First-principles data

Task: estimate the DFT (r2SCAN) result for the (101) surface of K10Na8Ge16O (P1) (remark: may be polar).
Answer: surface energy 0.33 J/m2